Computed values

Formula	Symmetry	System	Method	Remark	Result
Fe₃Ir	P4/mmm, #123	biaxial ε∥ = +1.2%, (001) plane	PBEsol+SOC	-	total magnetic moment per atom 2.18 Bohr magnetons per atom
YHf₄Co₅	P4/mmm, #123	-	PET-OMat-S (machine-learned potential)	-	compression modulus 131 GPa
Cd₃Be₃SSe₅	Cm, #8	-	B3LYP	-	calculated VBM–CBM gap 2.84 eV
C₆H₁₀S₂	P2₁/c, #14	biaxial ε∥ = +0.75%, (001) plane	r2SCAN+D3(BJ)	doubtful	CBM effective mass 0.86 m₀
BeZnPb2As4	C2	-	HSE	doubtful: it includes the strain energy of another functional's geometry	energy relative to the ordered I4̄2m structure -1.733 meV/atom
Al₈C₂S₇O	Cm, #8	biaxial ε∥ = +1.5%, (010) plane	HSE	-	lattice parameter along the a axis 10.12 Å; unit cell dimension b 6.620 Å; cell parameter along the c axis 10.23 Å; volumetric mass density 2.333 g/cm³; average nearest-neighbor distance ⟨dNN⟩ 2.064 Å; smallest first-neighbour distance of sulfur 2.232 Å
C22H32Te4	P-1	-	HSE06+D3(BJ)	-	calculated VBM–CBM gap 1.05 eV
ordered CdSe₀.₂Te₀.₈	I4̄m2, #119	-	r²SCAN	-	volume 33.9 Å³/atom
AgAlSTe	Cc, #9	ordered P1 structure with 67% unlike-atom pairs	GGA-PBEsol	-	calculated VBM–CBM gap 1.29 eV
LaZnAl₂Si	I4mm, #107	-	PET-OMAD-S (machine-learned potential)	-	Hill shear modulus 32.64 GPa; Hill Young's modulus EH 86.28 GPa; elastic tensor component C11 111.2 GPa; elastic tensor component C12 69.70 GPa; elastic tensor component C13 59.80 GPa; elastic tensor component C33 124.0 GPa
FePt6Ni	P4/mmm	-	GGA-PBEsol	-	volumetric mass density 18.88 g/cm³; average nearest-neighbor distance ⟨dNN⟩ 2.711 Å; lattice parameter along the a axis 5.431 Å; cell parameter along the c axis 7.662 Å; average distance from the Ni site to its 12 nearest neighbors 2.713 Å
In8As7Sb	R3	+3% uniaxial strain along [11-20]	MS-B86bl	-	volume 27.5 Å³/atom
BaLuCuS2Te	Cmcm	-	GGA-PBEsol	-	calculated Eg (direct) 0.498 eV
ordered Hf₀.₇₅Zr₀.₂₅Ru	Pmmm, #47	-	GGA-PBEsol	-	electronic density of states near the Fermi level (within about 0.4 eV) 0.304 states/eV per atom
Sb2GaP2As	I4mm	-	MACE-MPA-0 (machine-learned potential)	without LO-TO splitting	highest-frequency Γ mode without LO–TO splitting 261 1/cm
C₁₀H₄Bi₂S₂	P2₁/c, #14	biaxial ε∥ = +1%, (001) plane	HSE06+D3(BJ)	doubtful	calculated Eg (direct) 0.734 eV